Calculated properties

CoMgSb [R3̄m] | DFT-r2SCAN | average QTAIM charge of Mg 1.60 e | average QTAIM charge of Co -0.53 e | average QTAIM charge of Sb -1.07 e